Computed values

Calculations on the elementary step *ZnCl → *Zn + *Cl on Rh(111) with harmonic transition-state theory on rev-vdW-DF2 (remark: this method missed its lab check on barriers) yield a log10 of the forward rate constant in s⁻¹ (200 °C) of 10.1, a log10 of the forward rate constant in s⁻¹ (300 °C) of 10.4, a log10 of the forward rate constant in s⁻¹ (400 °C) of 10.6 and a log10 of the backward rate constant in s⁻¹ (300 °C, per site at unit coverages) of 9.2.